- hexagonal lanthanum(III) oxide, substitutional Sb impurity at the La site, charge +1, spin 1/2, about C3v symmetry, nucleus: O with 1 Sb at 1.99 Å and 3 La at 2.53 to 2.66 Å, 1.99 Å from the atom with the most spin, mean of 3 alike: hybrid DFT (HSE06) (remark: this charge is never the stable one) principal ¹⁷O hyperfine value (smallest in size) -31.6 MHz, principal ¹⁷O hyperfine value (middle in size) -32.2 MHz, principal ¹⁷O hyperfine value (largest in size) -111 MHz, core-polarization part of the isotropic ¹⁷O hyperfine coupling 22.0 MHz
- aqueous conversion of [VO(C2O4)(H2O)3] (distorted octahedral, doublet, ligand bound by 2 carboxyl O) to [VO(C2O4)(H2O)2] (square pyramidal, doublet, ligand bound by 2 carboxyl O), balanced by liquid water; ligand, in any protonation state: oxalate: r²SCAN-D4/SMD//B3LYP-D4 with no outer waters (remark: not checked against measurements) standard Gibbs energy change at 25 °C 2.9 kJ/mol
- β-Si3N4(0001) with 6.0 NH2 and 6.0 NH per nm², reaction N-SiCl3* + NH2 → N-SiCl2(NH2)* + Cl (ligand's substitution by a radical; following N-H* + SiCl4 → N-SiCl3* + HCl; the grafted Si is bonded to one NH of the surface), 1.50 nm² cell: r²SCAN+rVV10 zero-point correction to the activation barrier (from the start of the path) 0.04 eV, zero-point correction to the transition-state energy (relative to the separated reactants) 0.11 eV, zero-point correction to the reaction energy (from the separated reactants to the separated products) 0.16 eV
- ordered Hf0.5Zr0.5O2 (Pc), Si–Si defect pair (Si_Hf–Si_Hf), polar orthorhombic phase, Hf and Zr in alternate (001) planes, charge +1, spin 1/2, about C1 symmetry, nucleus: O with 1 Si at 1.81 Å and 2 Zr at 2.33 to 2.66 Å, with the most spin: r²SCAN on HSE06 geometries (remark: a lower, rearranged state exists; in a test radical the isotropic part was over 25% off the all-electron value) isotropic ¹⁷O hyperfine coupling a -88.7 MHz, axial ¹⁷O hyperfine coupling b (A∥ = a + 2b) -106 MHz
- monoclinic HfO2 (P21/c), Ca on Hf's site next to interstitial H, net spin 0 μB at charge +1 and 1 μB at charge 0, in a metastable form at charge 0: DD-r²SCAN (remark: one charge is never the lowest (negative U); such values missed their lab check) relaxation energy (charge 0, from the geometry of charge +1) 4.56 eV
- solid C12H27S3Sb (SMILES CC(C)(C)[S][Sb]([S]C(C)(C)C)[S]C(C)(C)C), molecular crystal, space group P63, 2 formula units per primitive cell, an ordered model of a disordered crystal: PBE0-D4//rev-vdW-DF2 (remark: the same calculation in rev-vdW-DF2 missed its lab check on differences between like compounds) sublimation enthalpy at 298 K 110.8 kJ/mol
- argutite (germanium oxide), substitutional Y impurity at the Ge site, charge +1, spin 1, about C2v symmetry, nucleus: Ge with 6 O at 1.88 to 1.92 Å, 4.3 Å from the atom with the most spin, mean of 4 alike: r²SCAN on HSE06 geometries (remark: the isotropic part lacks core polarization) isotropic ⁷³Ge hyperfine coupling a 1.04 MHz, axial ⁷³Ge hyperfine coupling b (A∥ = a + 2b) -0.03 MHz
- α-cristobalite SiO2(101) slab carrying 4.9 OCH3 per nm² of surface, Cl atom (bonded to C of the surface) of reacted BCl3 (split into BCl2 (on O) and CH3Cl (with CH3 from the slab, with no bond to the surface)), 0.61 nm⁻² coverage: r²SCAN+rVV10 (remark: other products may be lower) bond length Cl-C (to the surface) 1.79 Å, height above the adsorbate-free surface's top heavy atom 0.7 Å
- a-In–Ga–Zn–O with cation ratio In:Ga:Zn = 4:1:1, H atom (neighbours Zn at 1.75 Å (which has 4 O), Ga at 1.80 Å (4 O), In at 2.40 Å (4 O); nearest O at 2.52 and 2.55 Å) at an O vacancy with one H 3.5 Å away (charge 0; as H on metal; the missing O was bonded to 2 In, 1 Ga and 1 Zn; the metals nearest to the vacant site are Zn at 1.9 Å, In at 1.9 Å, Zn at 2.7 Å, In at 2.7 Å and In at 3.5 Å): LAK on r²SCAN geometries (remark: a learned potential made the glass; it may ionize in a larger cell; this form is never the stable one in HSE06) net s spin on the atom (in its PAW sphere) 0.008 electrons
- m-ZrO2(-111) surface without adsorbates, band of the Zr-O stretch of O bonded to Mo and Zr (mixed with the Mo-O stretch of O bonded to Mo and three Zr; Mo-Cl stretch of Cl bonded to Mo; one mode per cell) at the reacting site after the step MoO2Cl2 → MoO2Cl* + Cl*, cell area 1.3 nm²: rev-vdW-DF2 (remark: the product may have lower forms) mean length of the stretching bonds 2.327 Å
- amorphous Ga-Zn oxide (Ga:Zn = 5:1), O atom (bonded to 3 Ga and 1 Zn at 1.88 to 2.20 Å), defect-free, quenched sample 4: DFT (r2SCAN) (remark: such values missed their lab check; a learned potential made the glass) quadrupole coupling C_Q of ¹⁷O 4.26 MHz, field-gradient asymmetry η 0.30
- amorphous ternary oxide containing gallium and zinc in a mole ratio of 1 to 1, Ga atom (bonded to 4 O; 3.23 Å from the defect) at interstitial H (charge -1; as a hydroxyl; nearest metals Ga at 2.5 Å, Zn at 2.6 Å, Zn at 2.8 Å, Zn at 2.8 Å and Ga at 3.1 Å): LAK on r²SCAN geometries (remark: such values missed their lab check; a learned potential made the glass; metals trap two of the electrons; includes a lasting rearrangement of the glass) quadrupole coupling C_Q of ⁷¹Ga 16.0 MHz
- B4 zinc monoxide, Al interstitial, q = +3, without phonon-carrier scattering, orientational average: r²SCAN + T-matrix and Boltzmann transport (remark: this method missed its lab check on dopants that give free carriers; the defect's scattering is probably a little low; rough, as an atom is too loosely held to be harmonic; its structure depends on the supercell's size) threshold defect concentration (lowering the lattice thermal conductivity at 300 K by 10%) 4e+18 cm⁻³, threshold defect concentration (lowering the lattice thermal conductivity at 300 K by 50%) 6e+19 cm⁻³
- single Al adatom at a B-type step on Al(111) with Ag in every other edge site: r²SCAN+rVV10 (remark: the adatom is metastable, as it's lower once it enters or rearranges the surface; the added element's arrangement is assumed) distance to the nearest Al atom (at the step's foot) 2.68 Å, magnitude of its Hirshfeld spin moment (at the step's foot) 0.00 μB
- 4H-SiC (P63mc), Al on Si's site next to Be on Si's site, 4H polytype, charge 0, spin 1/2, on the hexagonal site of Si and the quasi-cubic site of Si, about Cs symmetry, nucleus: Si with 4 C at 1.87 to 1.90 Å, 1.87 Å from the atom with the most spin, mean of 2 alike, the lower in isotropic coupling's size of 2 such: PBEsol on HSE06 geometries (remark: the ground state is unsure; a mean over unlike nuclei or directions; may be spin-contaminated; the isotropic part lacks core polarization) isotropic ²⁹Si hyperfine coupling a 6.78 MHz, axial ²⁹Si hyperfine coupling b (A∥ = a + 2b) -1.25 MHz
- atomic I adsorbed on Si-terminated tetragonal MoSi2(112) precovered with 3.6 (Cp) per nm², surface cell area 1.65 nm²: RPBE//rev-vdW-DF2 (remark: the same calculation in rev-vdW-DF2 missed its lab check on clean surfaces; the search may have missed a lower arrangement of the layer) adsorption energy (negative if bound) -1.24 eV